HISS run on Tl2ReCl6 [Fm-3m], (1 1 1) facet, 11.2 Å thin film (remark: not the ground state) finished: theoretical E_gap = 3.52 eV
hybrid DFT (HSE06) run on Ta3W [R-3m] finished: theoretical E_gap = 0.00 eV